{"compound": "hydrogen-free a-SiOC containing 9 at.% carbon (Si42C10O64 cell)", "system": "reaction Si-C + HF → Si-F + H-C of one molecule with one Si-C bond, at one 1.89 Å bond picked as typical, with the attacked Si bonded to 3 O and 1 C, and the leaving C to 4 Si at angles of 107°, 114° and 117° to the bond, before the molecule comes", "method": "r²SCAN+rVV10", "remark": "the glass is a bond-switching model", "net Bader charge of the silicon atom under attack [e]": 3.14, "QTAIM charge of the leaving C atom [e]": -2.74}
{"compound": "IGZO (InGaZnO4)", "space_group": "P2/m", "system": "complex of tin incorporated on the indium sublattice and an indium vacancy defect (Sn_In–v_In), Ga and Zn ordered in rows, charge -1, spin 1/2, on the In site with 6 O at a mean 2.19 Å and the In site with 6 O at a mean 2.19 Å, about C1 symmetry, nucleus: In with 6 O at 2.09 to 2.26 Å, 2.23 Å from the atom with the most spin", "method": "DD-PBE0 on HSE06 geometries", "quadrupolar coupling constant CQ of ¹¹⁵In [MHz]": 159, "spin density integrated over the atom's Voronoi cell [electrons]": -0.005}
{"compound": "CHC adlayer/ε-TaN(10-11) (N-terminated)", "system": "1.12 nm² cell", "method": "rev-vdW-DF2", "remark": "not checked against measurements; at best metastable in rev-vdW-DF2", "average formation energy per adsorbate with respect to CH4 and H2 gases, 8.9 adsorbates/nm² [eV]": 3.37, "average formation energy per adsorbate with respect to CH4 and H2 gases, 10.7 adsorbates/nm² [eV]": 3.57}
{"compound": "MoO2(C2H4)I* fragmentation step giving MoO2I* + C2H4* on an Mo(110) slab", "method": "rev-vdW-DF2", "remark": "this method puts whole depositions too far uphill; a bond is so stretched that an adsorbate may be little more than its pieces", "ΔE_rxn (species adsorbed separately) [eV]": -0.41}
{"compound": "dissociation of adsorbed CCO into adsorbed C2 and O on Rh(111)", "method": "harmonic transition-state theory on rev-vdW-DF2", "remark": "this method missed its lab check on barriers", "base-10 logarithm of the forward reaction rate constant in s⁻¹ at 200 °C": -15.8, "base-10 logarithm of the forward reaction rate constant in s⁻¹ at 300 °C": -11.0, "base-10 logarithm of the forward reaction rate constant in s⁻¹ at 400 °C": -7.6, "log10 of the reverse reaction rate per site in s⁻¹ at unit coverages and 300 °C": -2.2}
{"compound": "diamond cubic Si", "space_group": "Fd-3m", "system": "Pt on Si's site, charge +1, spin 1/2, about C3v symmetry", "method": "PBEsol on HSE06 geometries", "total net spin on platinum atoms [electrons]": 0.16, "total net spin on silicon atoms [electrons]": 0.84}
{"compound": "SiMe2Cl2 adsorbed on amorphous Al2O3 with 7.2 OH per nm²", "system": "coverage 0.90 per nm², intact", "method": "r²SCAN+rVV10", "remark": "one small patch, and a learned potential made the glass; the surface is metastable, as it has a lower form; at best metastable, as a reacted form is lower in r2SCAN+rVV10", "shortest nonbonded H···O distance between adsorbate H and surface O [Å]": 2.14, "largest change in d(Si–Cl) from the free to the adsorbed molecule [Å]": 0.025, "largest change in d(Si–C) from the free to the adsorbed molecule [Å]": -0.016}
{"compound": "gas-phase ion-pair formation e⁻ + PCl2(NEtMe) → PCl2⁻ + NEtMe⁺ (rearranged) + e⁻", "method": "CCSD(T)//ωB97X-D3(BJ)", "remark": "not checked against measurements", "thermochemical threshold Eth(0 K) [eV]": 6.73}
{"compound": "half-cell reaction [SnF2(OH)3(H2O)]⁻ + 2 H⁺ + 2 e⁻ ⇌ [SnF2(OH)]⁻ + 3 H2O (aqueous)", "method": "r²SCAN-D4/SMD//B3LYP-D4 with 12 explicit outer waters", "remark": "the method's mean absolute error on like measurements is 0.30 V", "E°_red (vs. SHE) [V]": 0.07}
{"compound": "the sublimation HfCl4(s) → HfCl4(g)", "system": "chain structure, space group P2/c, 2 formula units per primitive cell", "method": "r²SCAN-D4//rev-vdW-DF2", "remark": "the same calculation in rev-vdW-DF2 missed its lab check on differences between like compounds", "electronic sublimation energy (no vibrational corrections) [kJ mol⁻¹]": 90.0, "ΔH_subl at T = 298 K [kJ mol⁻¹]": 85.1, "D4 dispersion correction to the static sublimation energy [kJ mol⁻¹]": 28.8}
{"compound": "the gas-phase reaction AsH2Et → AsH3 + C2H4", "method": "CCSD(T)//PBE0-D3(BJ)", "remark": "not checked against measurements", "ΔH‡_298K for a single step [kJ mol⁻¹]": 260.9}
{"compound": "Cl⁺ fragment ion production via e⁻ + RhHCl → RhH + Cl⁺ + 2e⁻ in the gas phase", "method": "ωB97M-V//ωB97X-D3(BJ)", "remark": "not checked against measurements", "thermochemical threshold Eth(0 K) [eV]": 16.19}